Simulation summary

* orthorhombic Gd2B3 [Cmcm]: r²SCAN bulk modulus 87 GPa
* monoclinic V2CrI6 [C2/m]: r²SCAN+rVV10 formation energy -0.76 eV per atom
* triclinic As5S6Cl7 [P1]: r²SCAN+D4 magnetic moment 0.00 μB per atom
* orthorhombic lithium indium selenide: PBE formation energy -0.88 eV per atom
* trigonal Co4MnP [P3m1]: r²SCAN formation energy -0.17 eV per atom
* orthorhombic Rb2PdBr4 (rubidium tetrabromopalladate) [Cmce]: HSE06 theoretical least direct gap 1.32 eV
* cubic InFeMnHf [F-43m]: r²SCAN density 10.06 g/cm³, energy above competing phases 141 meV/atom, cohesive energy 4.22 eV/atom, states at Fermi level 0.61 per eV per atom
* monoclinic OsRuAs4 [P2/m]: HSE06 theoretical band gap 1.09 eV
* cubic CsNbBr6 (cesium hexabromoniobate(V)) [F-43m]: HSE06 theoretical band gap 2.30 eV
* hexagonal MnTh2Si3 [P6/mmm]: r²SCAN density 8.12 g/cm³, energy above competing phases -35 meV/atom, cohesive energy 5.54 eV/atom, states at Fermi level 0.43 per eV per atom
* tetragonal Mo2MnO7 [P42/m]: PBE density 1.61 g/cm³, energy above competing phases 53 meV/atom, cohesive energy 5.70 eV/atom
* triclinic AlPO4 (aluminium phosphate) [P-1]: r²SCAN+rVV10 formation energy -2.86 eV per atom; vs measured: AlPO4 (phase not stated): formation enthalpy -1733.8 kJ/mol (single crystal, 298 K)
* trigonal Hf(SeO3)2 (hafnium selenite) [P-3]: PBE density 4.16 g/cm³, energy above competing phases 23 meV/atom, cohesive energy 5.04 eV/atom
* cubic NaCs [F-43m]: PBE density 1.11 g/cm³, energy above competing phases 229 meV/atom, cohesive energy 0.67 eV/atom
* monoclinic K2S3O10 [C2]: PBE theoretical band gap 4.91 eV
* monoclinic CrCo2AgS4 [C2/m]: r²SCAN formation energy -0.60 eV per atom
* orthorhombic LaBO3 (lanthanum borate) [P212121]: PBE theoretical band gap 4.48 eV
* Ni3Sn10As10 [P3m1]: r²SCAN formation energy -0.04 eV per atom
* trigonal Cd3LiKS4 [P3m1]: HSEsol magnetic moment 0.00 μB per atom
* Ba2SbI [R-3m]: DD-RSH-CAM with spin-orbit coupling theoretical excess of the least direct gap over the band gap by DD-RSH-CAM 0.15 eV
* rhombohedral Co3Fe2 [R-3m]: r²SCAN magnetic moment 2.27 μB per atom
* monoclinic VMg3O4 [P2/c]: r²SCAN formation energy -2.78 eV per atom
* cubic Ca2NH (calcium nitride hydride) [Fd-3m]: r²SCAN magnetic moment 0.00 μB per atom
* trigonal UAg2Cl6 [P321]: r²SCAN+rVV10 formation energy -1.47 eV per atom